r2SCAN+rVV10 run on zirconium tin oxide ZrSn₃O₈ (No. 148) finished: Hill shear modulus = 115.5 GPa, Young's modulus (Voigt–Reuss–Hill average) = 298.7 GPa, Poisson's ratio (Voigt–Reuss–Hill average) = 0.292, aggregate compressional wave velocity VP = 7.450 km s⁻¹, aggregate shear-wave velocity VS = 4.036 km s⁻¹, elastic Debye temperature θD = 598.9 K
r2SCAN run on L12 PdPt₃ finished: Hill shear modulus = 60.19 GPa, Young's modulus (Voigt–Reuss–Hill average) = 167.3 GPa, ΔE_mix vs. Fm3̄m Pt and Fm3̄m Pd = -33.10 meV per atom, Poisson's ratio (Voigt–Reuss–Hill average) = 0.390, aggregate compressional wave velocity VP = 4.199 km s⁻¹, aggregate shear-wave velocity VS = 1.785 km s⁻¹
PET-OMat-S (machine-learned potential) run on magnesium zinc cadmium telluride Mg₃Zn₂CdTe₆ (No. 8) finished: Hill shear modulus = 14.73 GPa, Young's modulus (Voigt–Reuss–Hill average) = 38.91 GPa, highest zone-center phonon frequency of the computed cell = 252.1 1/cm, MgCdTe₂–MgZnTe₂ mixing energy (R3m endmembers as reference) = -2.055 meV per atom, Poisson's ratio (Voigt–Reuss–Hill average) = 0.320, aggregate compressional wave velocity VP = 3.511 km s⁻¹
PET-OMat-S (machine-learned potential) run on tantalum tungsten nitride TaW₂N₃ (No. 189) finished: Hill shear modulus = 161.9 GPa, Young's modulus (Voigt–Reuss–Hill average) = 421.4 GPa, second-order elastic constant C11 = 612.7 GPa, second-order elastic constant C12 = 207.2 GPa, second-order elastic constant C13 = 241.6 GPa, second-order elastic constant C33 = 570.3 GPa